{"compound": "Ta2Nb2C2TeS", "space_group": "Pmm2", "system": "+1% uniaxial strain along [010]", "method": "PBE", "average DOS within approximately ±0.2 eV of the Fermi level [states/eV per atom]": 0.347, "strain energy per atom [meV/atom]": 1.084, "uniaxial normal stress (compression negative) [GPa]": 2.708}
{"compound": "hexagonal NbW2MoSe8", "space_group": "#187", "method": "GFN1-xTB (tight binding)", "remark": "doubtful: it relaxed to a cell whose proportions differ from the given one's by over 8%", "compression modulus [GPa]": 52}